## rhombohedral MgCaLi2Cl6 in R3
PBEsol results
bulk elastic modulus: 33 GPa

## orthorhombic Al2Se2Te in Immm
LDA results
bulk elastic modulus: 53 GPa

## tetragonal FeTa5 in P4/mmm
HSEsol results
bulk elastic modulus: 197 GPa

## hexagonal RhV2C in P6_3/mmc
PBEsol results
bulk elastic modulus: 263 GPa